Computed values

r²SCAN-D4//ωB97X-D3(BJ) gives the gas-phase dissociative electron attachment e⁻ + C3F8 → n-C3F7⁻ + F (parent molecule: octafluoropropane) (remark: not checked against measurements) a thermodynamic energy threshold E_thr at 0 K of 3.41 eV.
r²SCAN-D4//ωB97X-D3(BJ) gives the gas-phase dissociative ionization e⁻ + Te(OH)2 → Te(OH) + OH⁺ + 2 e⁻ (remark: not checked against measurements) a thermodynamic energy threshold E_thr at 0 K of 15.77 eV.
PBE0-D3(BJ)//ωB97X-D3(BJ) predicts that the gas-phase dissociative ionization e⁻ + Si(OMe)2(OiPr) → Si(OMe)(OiPr)⁺ + OCH3 + 2 e⁻ (remark: not checked against measurements) has a thermodynamic energy threshold E_thr at 0 K of 10.96 eV.
ωB97M-V//ωB97X-D3(BJ) gives electron-impact ion-pair formation from gas-phase ZrO(OH) giving Zr(OH)⁺ and O⁻ (remark: not checked against measurements) a thermodynamic energy threshold E_thr at 0 K of 12.26 eV.